{"compound": "Si(111) with a single hydrogen atom chemisorbed on each first-layer silicon atom", "system": "etch step (*Si)3Si(CH3) + HCl(g) → (*Si)2SiCl(CH3) + *SiH (HCl breaking the Si-Si back bond), 1.15 nm² cell", "method": "r2SCAN+rVV10", "length of the new Si-Cl bond in the product [Å]": 2.10, "length of the new Si-H bond in the product [Å]": 1.49}
{"compound": "Si0.5Ge0.5(100)-(2×1):Cl (one Cl per dimer atom)", "system": "etch step (*Si)GeCl3 + Cl2(g) → *SiCl + GeCl4(g) (Cl2 breaking the last Ge-Si back bond; once the site has reacted with 2 Cl2), at the Ge that starts bonded to Cl at 2.18, Cl at 2.18, Cl at 2.19, Cl at 2.77 and Si at 2.53 Å, whose 2.53 Å bond breaks, 1.22 nm² cell", "method": "r2SCAN+rVV10", "remark": "includes the strain of a crowded layer; may include the relief of strain in an etched pit; one random arrangement of the alloy", "length of the new Si-Cl bond in the product [Å]": 2.06}
{"compound": "a-Si2N2O with coverages of 1.7 nm⁻² for NH2, 3.4 nm⁻² for OH and 3.4 nm⁻² for NH", "system": "etch step (*N)(*O)2Si(NH2) + HCl(g) → (*N)(*O)2SiCl + NH3(g) (HCl replacing NH2), at the Si that starts bonded to O at 1.63, O at 1.64, N at 1.71 and N at 1.72 Å, whose 1.71 Å bond breaks, 1.18 nm² cell", "method": "r2SCAN+rVV10", "remark": "its edge-sharing tetrahedra may be unusually reactive; one patch of a glass that a learned potential made; one site of one small amorphous model; the surface is metastable, as it has a lower form", "length of the new Si-Cl bond in the product [Å]": 2.05}